Simulation summary

With AM05, we obtain for MnWPt$_{10}$ [C2/m] (remark: not the ground state; doubtful: it includes the strain energy of another functional's geometry) an alloy formation enthalpy from the Cmmm parent compounds WPt$_5$ and MnPt$_5$ of -13.85 meV per atom.